Simulation summary

| Crystal | Case | Method | Remark | Result |
|---|---|---|---|---|
| defect complex of an oxygen vacancy and an added fluorine atom near the a-SiO2/a-InGaZnO4 heterointerface (model 2) | 5.7 Å into the amorphous SiO2 from interface 1 | HSE06 | one site in one model; not checked against measurements | binding energy (positive if bound) relative to a free F atom (charge +1 before and after) 6.92 eV; binding energy (positive if bound) relative to a free F atom (charge 0 before and after) 3.63 eV; binding energy (positive if bound) relative to a free F atom (Fermi level at the VBM of amorphous InGaZnO4) 4.00 eV; binding energy (positive if bound) relative to a free F atom (Fermi level at mid-gap of amorphous InGaZnO4) 5.31 eV; binding energy (positive if bound) relative to a free F atom (Fermi level at the CBM of amorphous InGaZnO4) 4.67 eV |
| O vacancy with added F near the amorphous Al2O3/amorphous InGaZnO4 interface | 6.4 Å into the amorphous InGaZnO4 from interface 1 | r²SCAN | one site in one model; the defect moves or rebonds away from this site; a lower structure may be missing; not checked against measurements | binding energy (positive if bound) relative to a free F atom (Fermi level at the VBM of amorphous InGaZnO4) 2.64 eV; binding energy (positive if bound) relative to a free F atom (Fermi level at mid-gap of amorphous InGaZnO4) 3.40 eV; binding energy (positive if bound) relative to a free F atom (Fermi level at the CBM of amorphous InGaZnO4) 4.15 eV |